DFT results

RuCoAl₂ (space group Fm3̄m, cubic) | PBEsol (remark: doubtful) | density of states within about 0.4 eV of the Fermi level 0.507 states/eV per atom